Simulation summary

formula & symmetry & case & functional & result \\
\hline
NbMnRuIr & F-43m & +0.5% biaxial strain in the (111) plane & r²SCAN & unit-cell edge length a 6.234 Å; D_calc 12.09 g/cm3; avg. NN distance rNN 2.683 Å; minimum first-shell coordination distance d_min of Ir 2.685 Å; longest Ir bond length in the first coordination shell 2.705 Å; lattice strain perpendicular to the (111) planes -0.356 % \\
orthorhombic SrCuZn2Ga & Imm2, No. 44 & - & r²SCAN & unit-cell edge length a 4.299 Å; lattice parameter b 4.319 Å; lattice constant c 10.46 Å; D_calc 6.015 g/cm3; avg. NN distance rNN 2.654 Å \\
tetragonal MgAg3 & I4/mmm, No. 139 & - & r²SCAN & unit-cell edge length a 4.129 Å; lattice constant c 8.185 Å; D_calc 8.278 g/cm3; avg. NN distance rNN 2.907 Å \\
monoclinic Pb2TeSe6 & C2/m, No. 12 & - & PBEsol & unit-cell edge length a 13.63 Å; lattice parameter b 4.013 Å; lattice constant c 8.843 Å; D_calc 6.973 g/cm3; avg. NN distance rNN 2.707 Å; cell angle beta (conventional cell) 90.28 ° \\